Computed values

compound, space group, case, theory, remark, result
tetragonal La-Zn-Ga compound LaZnGa3, No. 107, "neutral Zn self-interstitial (Zn_i), 25-atom cell", EV93, -, density of electronic states g(E) within roughly 0.4 eV on either side of the Fermi level 0.328 states/eV per atom
monoclinic Co-Pt-Ni-Rh compound Co4Pt4Ni5Rh, No. 6, -, BEEF-vdW, doubtful: it includes the strain energy of another functional's geometry, enthalpy of formation 0.06 eV per atom
monoclinic calcium zinc germanide CaZn3Ge2(100) surface, No. 12, 14.4 Å film, r²SCAN, -, density of electronic states g(E) within roughly 0.2 eV on either side of the Fermi level 0.311 states/eV per atom
Cr8BC3, C2, -, PET-OMat-S (machine-learned potential), -, highest Gamma-point phonon wavenumber of the calculated cell 636.2 1/cm; alloy formation enthalpy from the Fddd parent compounds Cr2B and Cr2C -6.444 meV per atom
orthorhombic Hf-Rh-Pd compound Hf4RhPd(100) surface, No. 65, 9.2 Å film, LDA, -, computed energy band gap 0.00 eV
trigonal Nb3TeI7, No. 156, "2D form, 1 layer", rVV10, doubtful, electron effective mass m* 1.63 m_e
Sr3CaS4, P4/mmm, "N substituting for S (next to 6 Sr), 1 in 16", DD-r²SCANH, -, computed energy of the lowest unoccupied state relative to the highest occupied state 3.084 eV; M_tot per cell 1 μB; maximum site-projected spin moment 0.889 μB
trigonal hafnium nitride Hf2N(11-20) surface, No. 164, 14.4 Å film, r²SCAN+SOC, -, work function Φ 3.15 eV